Calculated properties

MgZnO₂ (Pmc21) with 6.25% of the Zn sites occupied by W (1.3×10²¹ cm⁻³) (ordered alloy, periodic array of neutral dopants, at the undoped r2SCAN lattice, site symmetry 1, no spin-orbit coupling) was studied in HSE06 on r2SCAN geometries (remark: not checked against measurements; another form is close in energy, and other methods may prefer it), where its theoretical mean energy of the lowest majority-spin impurity band in the gap above the valence band edge equals 2.01 eV, its theoretical bottom of the lowest majority-spin impurity band in the gap, above the valence band edge equals 2.01 eV, its theoretical upper edge of the lowest majority-spin in-gap impurity band above the VBM equals 2.02 eV, its occupation of the lowest in-gap majority-spin impurity band equals 100 %, its W-projected weight of the lowest spin-majority gap impurity band equals 76 % and its projection onto W's neighbours of the lowest-lying spin-majority in-gap impurity band equals 16 %. Within HSE06 on r2SCAN+rVV10 geometries, HfS₂, P-3m1 phase, with 11.1% of Hf replaced by V (1.7 × 10^21 cm^-3) (non-SOC calculation, bulk layered phase, ordered array of charge-neutral dopants, undoped lattice constants from r2SCAN+rVV10) (remark: not checked against measurements) is found to have a theoretical mean energy of the lowest majority-spin impurity band in the gap above the valence band edge of 0.69 eV, a theoretical bottom of the lowest majority-spin impurity band in the gap, above the valence band edge of 0.57 eV, a theoretical upper edge of the lowest majority-spin in-gap impurity band above the VBM of 0.83 eV, an occupation of the lowest in-gap majority-spin impurity band of 0.0 %, a V-projected weight of the lowest spin-majority gap impurity band of 75 % and a projection onto V's neighbours of the lowest-lying spin-majority in-gap impurity band of 13 %. Within r²SCAN, hexagonal SiC (4H, P6₃mc) with 3.0×10²¹ Be atoms/cm³ occupying 6.25% of the C positions (periodically repeated neutral dopants, k site coordinated by 4 Si, r2SCAN lattice constants of the pristine host, site symmetry 3m, no SOC) (remark: not checked against measurements; another form is close in energy, and other methods may prefer it; the valence band edge is ill-defined) is found to have a theoretical mean energy of the lowest majority-spin impurity band in the gap above the valence band edge of 0.07 eV, a theoretical bottom of the lowest majority-spin impurity band in the gap, above the valence band edge of -0.66 eV, a theoretical upper edge of the lowest majority-spin in-gap impurity band above the VBM of 0.88 eV, an occupation of the lowest in-gap majority-spin impurity band of 100 %, a Be-projected weight of the lowest spin-majority gap impurity band of 24 % and a projection onto Be's neighbours of the lowest-lying spin-majority in-gap impurity band of 32 %. Within TASK on r2SCAN geometries, hexagonal SiC (4H, P6₃mc) with 3.0×10²¹ Mn atoms/cm³ occupying 6.25% of the Si positions (periodically repeated neutral dopants, k site coordinated by 4 C, r2SCAN lattice constants of the pristine host, site symmetry 3m, no SOC) (remark: not checked against measurements; another form is close in energy, and other methods may prefer it) is found to have a theoretical mean energy of the lowest majority-spin impurity band in the gap above the valence band edge of 0.90 eV, a theoretical bottom of the lowest majority-spin impurity band in the gap, above the valence band edge of 0.35 eV, a theoretical upper edge of the lowest majority-spin in-gap impurity band above the VBM of 1.54 eV, an occupation of the lowest in-gap majority-spin impurity band of 94 %, a Mn-projected weight of the lowest spin-majority gap impurity band of 53 % and a projection onto Mn's neighbours of the lowest-lying spin-majority in-gap impurity band of 25 %. Within TASK on r2SCAN geometries, F-43m 3C-SiC with 1.56% Zn occupancy of the C site (7.6×10²⁰ cm⁻³) (periodic dopants in the neutral charge state, lattice vectors of the r2SCAN-relaxed undoped host, spin-orbit effects omitted) (remark: not checked against measurements) is found to have a theoretical mean energy of the lowest majority-spin impurity band in the gap above the valence band edge of 1.16 eV, a theoretical bottom of the lowest majority-spin impurity band in the gap, above the valence band edge of 1.01 eV, a theoretical upper edge of the lowest majority-spin in-gap impurity band above the VBM of 1.62 eV, an occupation of the lowest in-gap majority-spin impurity band of 100 %, a Zn-projected weight of the lowest spin-majority gap impurity band of 29 % and a projection onto Zn's neighbours of the lowest-lying spin-majority in-gap impurity band of 29 %.